Simulation summary

yttrium manganese iron silicide (Y<sub>2</sub>Mn<sub>3</sub>FeSi<sub>4</sub>) (space group P-4m2) was studied in r2SCAN, where its bulk modulus equals 97 GPa.

Within r2SCAN+rVV10, Ag2 S1 Sn1 Te2 (space group Cmc2<sub>1</sub>) is found to have a bulk modulus of 46 GPa.